The (130) surface plane of Ca2BiO6As [Cmc2_1] was studied in r²SCAN, where its Ead of H2O on a metal(loid) cation equals -1.05 eV, its Ead of CO on a metal(loid) cation equals -0.38 eV and its CO adsorption energy minus H2O adsorption energy on a metal/metalloid cation equals 0.67 eV.
Within r²SCAN, the (001) surface plane of K2MgWO10P2 [P1] is found to have an Ead of H2O on a metal(loid) cation of -1.38 eV, an Ead of NH3 on a metal(loid) cation of -1.34 eV and a H2O adsorption energy minus NH3 adsorption energy on a metal/metalloid cation of -0.04 eV.
Within r2SCAN+U, the (121) surface plane of perovskite VHoO3 (remark: with the H2O split) is found to have an Ead of H2O on a metal(loid) cation of -1.83 eV and a H2O adsorption energy minus NH3 adsorption energy on a metal/metalloid cation of -0.45 eV.
Within r²SCAN, the (111) surface plane of spiroffite-type Co2Te3O8 is found to have an Ead of H2O on a metal(loid) cation of -0.86 eV, an Ead of NH3 on a metal(loid) cation of -1.13 eV and a H2O adsorption energy minus NH3 adsorption energy on a metal/metalloid cation of 0.27 eV.
Within r²SCAN, the (11-1) surface of HfZr2SnO8 [P2] (remark: with the H2O split) is found to have an Ead of H2O on a metal(loid) cation of -2.01 eV and a H2O adsorption energy minus NH3 adsorption energy on a metal/metalloid cation of -0.07 eV.
The (110) surface of Sr2InTaO6 [I4/m] was studied in r²SCAN (remark: with the H2O split), where its Ead of H2O on a metal(loid) cation equals -1.86 eV and its CO adsorption energy minus H2O adsorption energy on a metal/metalloid cation equals 1.36 eV.
The (001) surface plane of V4BaO10 [P-1] (on: cation, u: V 3) was studied in r2SCAN+U with 3 eV on V, where its Ead of H2O on a metal(loid) cation equals -0.54 eV, its Ead of NH3 on a metal(loid) cation equals -0.65 eV and its H2O adsorption energy minus NH3 adsorption energy on a metal/metalloid cation equals 0.11 eV.
Within r²SCAN, the (010) surface plane of strontium pyrotantalate [Cmc2_1] is found to have an Ead of H2O on a metal(loid) cation of -0.78 eV, an Ead of CO on a metal(loid) cation of -0.25 eV and a CO adsorption energy minus H2O adsorption energy on a metal/metalloid cation of 0.53 eV.
Within r2SCAN+U, the (110) surface of MgMo2O4 [Fd-3m] (on: cation) (remark: with the H2O split) is found to have an Ead of H2O on a metal(loid) cation of -2.63 eV and a CO adsorption energy minus H2O adsorption energy on a metal/metalloid cation of 1.05 eV.
Within r2SCAN+U, the (010) surface plane of GeV3O9 [Cc] (remark: with the H2O split) is found to have an Ead of H2O on a metal(loid) cation of -2.03 eV and a H2O adsorption energy minus NH3 adsorption energy on a metal/metalloid cation of 0.14 eV.
Within r²SCAN, the (0001) surface plane of Hf3La4O12 [R-3] is found to have an Ead of H2O on a metal(loid) cation of -0.93 eV, an Ead of CO on a metal(loid) cation of -0.33 eV and a CO adsorption energy minus H2O adsorption energy on a metal/metalloid cation of 0.61 eV.
The (0001) surface of Ba3SrTa2O9 [P-3m1] (on: cation) was studied in r²SCAN (remark: with the H2O split), where its Ead of H2O on a metal(loid) cation equals -1.94 eV and its H2O adsorption energy minus NH3 adsorption energy on a metal/metalloid cation equals -1.06 eV.